Computed values

[PBE+U] Gd2LaNi4P4 [Immm]: enthalpy of formation = -1.11 eV atom⁻¹